Within r²SCAN, Sc substituting for In in Mg2AgInTe4 (I-42m) (1 in 5) is found to have an energy of substitution of -1.7 eV.
Within v2-sregTM, neutral C in an interstitial position in Ti3AuH3 (Pm-3n, #223) (28-site supercell) is found to have an electronic DOS in a window of about ±0.4 eV centered on the Fermi energy of 0.524 states/eV per atom.
Within r²SCAN, Zr2AgIn (P4/mmm, #123) is found to have an electronic DOS in a window of about ±0.2 eV centered on the Fermi energy of 0.769 states/eV per atom and an average Fermi velocity of 3.922 10⁵ m/s.
Within SOGGA, neutral antisite Pd on the Mg sublattice (next to 7 Mg and 7 Pd) in Mg4Pd3 (R-3, #148) (28-atom simulation cell, Mg-rich chemical potentials) is found to have a defect formation energy of 1.7 eV.
an ordered CaS0.8Se0.2(0 1 0) slab (C2/m, #12) (4.0 Å slab) was studied in HSE12s, where its theoretical VBM–CBM gap equals 3.6 eV.
An isolated sheet of BaBi2O4 (R-3m, #166) (3-layer slab) was studied in TASK, where its conduction band minimum below the vacuum level equals 0.8 eV.
a Ru2PtNiAl4(1 1 0) slab (P4/mmm, #123) (10.6 Å slab) was studied in HSE12, where its theoretical VBM–CBM gap equals 0.0 eV.
An isolated sheet of ordered InTe0.25Se0.375S0.375 (Cm, #8) (1L) was studied in rVV10, where its energy of cleavage equals 0.3 J m⁻².
Within PBEsol+DMFT, a neutral Sb monovacancy (next to 2 Fe and 8 Zr) in Zr10FeSb5 (C2, #5) (32-site supercell) is found to have a max. long-lived d moment (PM state) of 0.919 μ_B and a maximum instantaneous local moment of a d shell of 2.047 μ_B.
Zr2PtSi2Ge (Pmn21, #31) was studied in PET-OMat-S (machine-learned potential), where its atomic volume equals 17 Å3/atom.
Neutral antisite S on the Se sublattice in a sheet of ordered PtS1.5Se0.5 (pure-element reservoirs, 36-atom supercell) was studied in r2SCAN+D3(BJ), where its defect formation energy equals -0.1 eV.
Within LDA, a vanadium-on-P substitution (site 1 of 5) in BeP2 (C2/c, #15) (1 in every 16 substituted) (remark: doubtful: the moment doesn't fit the electron count, so bands are partly filled on this k-mesh) is found to have a total spin moment per cell of 3.783 μ_B and a highest spin magnetic moment among all atomic sites of 2.475 μ_B.